DFT results

Q: What does r2SCAN+rVV10 give for a (001)-cut slab of SnNiAu (thickness ≈ 12 Å, In substituted for the outermost Sn)?
A: The electron work function is 4.2 eV.

Q: What does SCAN give for a Cl substitutional on Se (Cl_Se) (6-fold site) in a sheet of bismuth selenide (Bi2Se3) (biaxial strain ε∥ = +1%, Cl doping level 16.7%)?
A: The electron work function is 4.4 eV.